Calculated properties

r2SCAN, Reuss's bound at 300 K run on AuCu3-type YTl3 finished: r2SCAN Reuss-averaged bulk modulus at 300 K = 49.2 GPa
r2SCAN, Reuss's bound at 300 K run on cubic nickel diphosphide finished: r2SCAN Reuss-averaged bulk modulus at 300 K = 150.3 GPa
r2SCAN, Reuss's bound at 300 K run on BaTb2MgO5 (space group Immm) finished: r2SCAN Reuss-averaged bulk modulus at 300 K = 131.3 GPa
r2SCAN, Reuss's bound at 300 K run on K2Mg2(SO4)3 (space group P213) finished: r2SCAN Reuss-averaged bulk modulus at 300 K = 56.1 GPa
r2SCAN, Reuss's bound at 300 K run on Ti2BN (space group Cmcm) finished: r2SCAN Reuss-averaged bulk modulus at 300 K = 231 GPa
r2SCAN, Reuss's bound at 300 K run on skutterudite-type nickel triphosphide finished: r2SCAN Reuss-averaged bulk modulus at 300 K = 120.6 GPa
r2SCAN, Reuss's bound at 300 K run on RbAl3P6O20 (space group C2221) finished: r2SCAN Reuss-averaged bulk modulus at 300 K = 60 GPa
r2SCAN, Reuss's bound at 300 K run on Ba3Ho4O9 (space group R-3c) finished: r2SCAN Reuss-averaged bulk modulus at 300 K = 114.5 GPa
r2SCAN, Reuss's bound at 300 K run on rock salt zirconium monocarbide (space group Fm-3m) finished: r2SCAN Reuss-averaged bulk modulus at 300 K = 223.7 GPa [experiment: bulk modulus 206 GPa (298 K)]
r2SCAN, Reuss's bound at 300 K run on TmRu3B2 (space group P6/mmm) finished: r2SCAN Reuss-averaged bulk modulus at 300 K = 231 GPa
r2SCAN, Reuss's bound at 300 K run on CoNiBeSi (space group P4/nmm) finished: r2SCAN Reuss-averaged bulk modulus at 300 K = 211.4 GPa
r2SCAN, Reuss's bound at 300 K run on SrSiF6 (space group R-3m) finished: r2SCAN Reuss-averaged bulk modulus at 300 K = 62 GPa
r2SCAN, Reuss's bound at 300 K run on Li3Br2Cl (space group P-3m1) finished: r2SCAN Reuss-averaged bulk modulus at 300 K = 24 GPa
r2SCAN, Reuss's bound at 300 K run on CaAgAs (space group Pnma) finished: r2SCAN Reuss-averaged bulk modulus at 300 K = 61.2 GPa
r2SCAN, Reuss's bound at 300 K run on LiSn3 (space group F-43m) finished: r2SCAN Reuss-averaged bulk modulus at 300 K = 35.2 GPa
r2SCAN, Reuss's bound at 300 K run on Li4TiGeO6 (space group Cm) finished: r2SCAN Reuss-averaged bulk modulus at 300 K = 66.1 GPa
r2SCAN, Reuss's bound at 300 K run on melilite Sr2FeSi2O7 finished: r2SCAN Reuss-averaged bulk modulus at 300 K = 89.5 GPa
r2SCAN, Reuss's bound at 300 K run on Mg3Pd2AuH3 (space group Pmmm) finished: r2SCAN Reuss-averaged bulk modulus at 300 K = 82 GPa
r2SCAN, Reuss's bound at 300 K run on VCoB3 (space group Cmcm) finished: r2SCAN Reuss-averaged bulk modulus at 300 K = 291 GPa
r2SCAN, Reuss's bound at 300 K run on CaHF (calcium hydride fluoride) (space group F-43m) finished: r2SCAN Reuss-averaged bulk modulus at 300 K = 59 GPa
r2SCAN, Reuss's bound at 300 K run on Li6Nd(BO3)3 (space group P2_1/c) finished: r2SCAN Reuss-averaged bulk modulus at 300 K = 72.4 GPa
r2SCAN, Reuss's bound at 300 K run on YZn4Al4P8 (space group P-3m1) finished: r2SCAN Reuss-averaged bulk modulus at 300 K = 81.1 GPa
r2SCAN, Reuss's bound at 300 K run on CuIn3P2S2 (space group P-4m2) finished: r2SCAN Reuss-averaged bulk modulus at 300 K = 68 GPa
r2SCAN, Reuss's bound at 300 K run on ThS2 (thorium(IV) sulfide) (space group Fm-3m) finished: r2SCAN Reuss-averaged bulk modulus at 300 K = 91 GPa [experiment: ThS2 (Pnma): bulk modulus 195 GPa]